Simulation summary

r²SCAN ΔSCF on r²SCAN+rVV10 geometries gives a surface O atom (bonded to Si, and to Hf of the adsorbate; 0.3 Å below the adsorbate-free surface's top heavy atom) beside the adsorbed product of the step O-Hf(OMe)3* + H2O → O-Hf(OH)(OMe)2* + MeOH (earlier: Hf(OMe)4 monomer binds at O-H and loses OMe as MeOH) on α-cristobalite SiO2(101) with 4.9 single silanols per nm² (coverage 0.61 per nm²) (remark: its lab check passed, but had no case like this; the product may have lower forms) a core-level O 1s binding energy (from the vacuum level of the adsorbate-free surface, calibrated to one measured line) of 537.00 eV, a core-level O 1s binding-energy shift (relative to the substrate's own line) of -0.97 eV, an initial-state part of the O 1s shift (relative to the substrate's own line) of -0.44 eV and a final-state (screening) part of the O 1s shift (relative to the substrate's own line) of -0.53 eV.